According to r²SCAN+rVV10, CaBaNa₂Cl₆ (space group R3, rhombohedral) has a valence-band separation Ev1 − Ev2 of 0.01 eV.

At the r2SCAN level, Mg2RhIrO6 (space group R3) shows an average partial charge on magnesium by Bader partitioning of 1.76 e, an average partial charge on rhodium by Bader partitioning of 1.47 e, an average partial charge on iridium by Bader partitioning of 1.91 e and an average partial charge on oxygen by Bader partitioning of -1.15 e.

At the HSE06 level, VSrSi₂O₇ (space group Cmcm, orthorhombic) shows a size of the largest magnetic moment inside any vanadium atomic sphere of 0.71 Bohr magnetons.

At the r2SCAN level, CsMgGaF6 (space group Imma) shows a F 2p electron count per atom (filled states) of 5.7 and an occupied F 2p band center relative to the valence band maximum of -1.63 eV.

According to r2SCAN, Mg₃K₂H₈ (space group C2/m, monoclinic) has an electron eff. mass (8° off the (100) normal) of 0.34 m0, an electron effective mass me* at 8° from c of 0.78 m0 and an electron effective mass me* along the b direction of 0.89 m0.

According to r2SCAN, BiAg₄Pd₃ (space group I4/mmm, tetragonal) has a density of states at the Fermi energy including spin-orbit interaction of 0.37 per eV per atom.

At the r2SCAN level, SnGa₆In (space group Amm2, orthorhombic) shows an average Bader volume per In atom of 22.5 Å^3, an average Bader volume per Ga atom of 19.7 Å^3 and an average Bader volume per Sn atom of 24.3 Å^3.

According to r²SCAN+rVV10 shifted to the HSE06 gap, C9H12Cl2CuN4 (space group P-1) has a 589 nm refractive index along an indicatrix axis inclined at 33° to a of 1.57, an index of refraction at 589 nm almost perpendicular to the ab-plane of 1.85 and a refractive index n at 45° from [010] (λ = 589 nm) of 1.92.

At the r2SCAN level, AuRb₃Ge₄ (space group Pmmn, orthorhombic) shows a B/G of 1.98, a longitudinal wave speed cL of 2.70 km/s, a transverse elastic wave velocity vt of 1.49 km/s, a vm of 1.66 km/s, a Debye temperature TD of 153 K and a minimum lattice thermal conductivity of 0.31 W m⁻¹ K⁻¹.

At the r²SCAN + spin-orbit coupling level, Co₄LaCaSi₂ (space group P6̄m2, hexagonal) shows a magnetocrystalline anisotropy constant of -1.97 MJ/m³ and a magnetic anisotropy ΔE of -0.45 meV per magnetic atom.

According to r²SCAN+rVV10 shifted to the HSE06 gap, GeO (space group Pca2₁, orthorhombic) has a threshold energy for direct absorption of 1 per micrometer of 2.88 eV, a computed optical absorption onset relative to Eg of 0.17 eV, a threshold energy for direct absorption of 10 per micrometer of 4.23 eV, a direct optical absorption coefficient α at λ = 589 nm of 0.00 per μm and an ideal solar conversion efficiency of a 0.5 micron thick PV cell without phonon-assisted absorption of 5.2 %.

According to r²SCAN+rVV10, C10H8N2O7P2Sn3 (space group P-1) has a B/G of 1.61, a longitudinal wave speed cL of 3.38 km/s, a transverse elastic wave velocity vt of 1.97 km/s, a vm of 2.18 km/s, a Debye temperature TD of 282 K and a minimum lattice thermal conductivity of 0.77 W m⁻¹ K⁻¹.

At the r²SCAN+rVV10 level, C₆H₄IN₃ (space group P2₁/c, monoclinic) shows a m* of holes at 7° from the a-axis of 2.2 m0, a hole mass along the b-axis of 9.3 m0 and an effective hole mass along a direction tilted 7° from the normal to the a–b plane of 11 m0.

According to r2SCAN, ScPtAl2 (space group Cmcm) has a stiffness coefficient c11 of 222 GPa, a stiffness coefficient c12 of 78.8 GPa, a stiffness coefficient c13 of 109 GPa, a stiffness coefficient c22 of 214 GPa, a stiffness coefficient c23 of 75.2 GPa and a stiffness coefficient c33 of 165 GPa.

According to r²SCAN+rVV10, C₁₃H₂₂O₂ (space group P2₁, monoclinic) has an average partial charge on carbon by Bader partitioning of 0.08 e, an average partial charge on hydrogen by Bader partitioning of 0.06 e and an average partial charge on oxygen by Bader partitioning of -1.21 e.

According to r2SCAN, Ru₃V₂Nb (space group P4/mmm, tetragonal) has an average Bader volume per Nb atom of 14.7 Å^3, an average Bader volume per V atom of 8.9 Å^3 and an average Bader volume per Ru atom of 17.6 Å^3.

At the r2SCAN level, NpK₅O₆ (space group C2/m, monoclinic) shows an electron DOS effective mass of 41 m0, an effective conduction band density of states (300 K) of 6.5e+21 per cm³, an energy separation to the next conduction band of 0.90 eV, a valence-band hole effective mass of 9.6 m0, a hole density-of-states effective mass of 12 m0 and an effective density of states in the valence band at 300 K of 1.1e+21 per cm³.

At the r2SCAN level, V₂NbSe₄ (space group C2/m, monoclinic) shows an effective hole mass along a direction tilted 30° from the normal to the a–b plane of 0.84 m0, a hole mass along the b-axis of 0.87 m0 and a hole mass mh at 11 degrees from [101̄] of 2.3 m0.

According to r2SCAN, RhCuCa₂O₆ (space group P2₁/c, monoclinic) has a Rh–O nearest-neighbor distance of 1.94 Å, a Cu–O nearest-neighbor distance of 1.98 Å and a Ca–O nearest-neighbor distance of 2.30 Å.

According to r2SCAN, AuZn2 (space group Cmcm) has an imaginary part of the interband dielectric function at 3 eV of 10 and an imaginary part of the interband dielectric function at 5 eV of 3.8.

At the r2SCAN level, Ca5Au6Si4 (space group Cm) shows a volume of 20.5 Å3/atom.

According to r2SCAN, alpha-Sn₄Ir has an Ir–Sn nearest-neighbor distance of 2.73 Å.

At the r²SCAN+rVV10 level, CoSCl (space group Pmmn, orthorhombic) shows a hole mass along the b-axis of 0.097 m0, an a-axis hole effective mass of 4.7 m0 and a hole effective mass along the c axis of 18 m0.

According to r2SCAN, Al₅PdY₃ (space group P6̄2m, hexagonal) has a density of electronic states at εF of 0.29 per eV per atom.

According to r²SCAN+rVV10, BiS₂ (space group C2/m, monoclinic) has a Bi 6s electron count per atom (filled states) of 1.9, an occupied Bi 6s band center relative to the valence band maximum of -10.27 eV, a Bi 6p electron count per atom (filled states) of 2.2, a S 3p electron count per atom (filled states) of 4.5 and an occupied S 3p band center relative to the valence band maximum of -2.87 eV.

According to r2SCAN, AgPd₅Y₂ (space group I4/mmm, tetragonal) has an imaginary part of the interband dielectric function at 0.5 eV of 3.8, an imaginary part of the interband dielectric function at 0.75 eV of 1.5, an imaginary part of the interband dielectric function at 1 eV of 3.7, an imaginary part of the interband dielectric function at 1.25 eV of 5.7, an imaginary part of the interband dielectric function at 1.5 eV of 19 and an imaginary part of the interband dielectric function at 2 eV of 25.

At the r2SCAN level, NiScGe₃ (space group Cmmm, orthorhombic) shows a L* of 80, a CIELAB a* (+ red, − green) of 0.00, a yellowness (b*) of 4 and a CIE 1976 a,b chroma of 4.

According to r2SCAN, Fe₂V₅ (space group C2/m, monoclinic) has a principal EFG component Vzz at the Fe site of 2.46 ×10²¹ V/m² and a ηQ(Fe) of 0.73.

According to r2SCAN, Bi₃CaO₇ (space group Pnma, orthorhombic) has a density of electronic states at εF of 0.26 per eV per atom.

At the r²SCAN+U level, V₆KO₁₁ (space group P2₁, monoclinic) shows a principal EFG component Vzz at the K site of -1.38 ×10²¹ V/m², a ηQ(K) of 0.04, an unsigned quadrupole coupling constant (QCC) of K of 2.02 MHz and a highest-frequency K NQR line of 1.01 MHz.

According to r2SCAN, Y2IrAs (space group Amm2) has an average partial charge on yttrium by Bader partitioning of 1.71 e, an average partial charge on iridium by Bader partitioning of -1.89 e and an average partial charge on arsenic by Bader partitioning of -1.54 e.

At the HSE06 level, InGd₃S₆ (space group Pnnm, orthorhombic) shows a computed bandgap of 1.83 eV.